Calculated properties

| crystal | space group | theory | net magnetization [μB per atom] |
|---|---|---|---|
| Ni12IrZn3 | P4/mmm | r²SCAN | 0.42 |
| K₂PbNpSe₄ | P2/m | r2SCAN+rVV10 | 0.00 |
| NbFeIrZn | F-43m | r²SCAN | 0.00 |
| KCr₃S₅ | C2/m | r²SCAN | 0.00 |